DFT results

formula  space group  system  method  remark  ⁵³Cr hyperfine tensor eigenvalue with the smallest absolute value [MHz]  second-strongest principal component of the chromium-53 hyperfine interaction [MHz]  largest-magnitude principal HFCC Aii(⁵³Cr) [MHz]  core-electron part of the ⁵³Cr isotropic HFCC [MHz]
ordered Hf0.5Zr0.5O2  Pc  point defect Cr_Hf, polar orthorhombic phase, Hf and Zr in alternate (001) planes, charge +1, spin 1/2, about C1 symmetry, nucleus: Cr with 6 O at 1.61 to 2.13 Å, part of the defect and with the most spin  DFT-HSE06  transition-metal guests' couplings missed their lab check; may be spin-contaminated; the orbital term is left out, and may be large  -3.89  4.83  81.9  68.8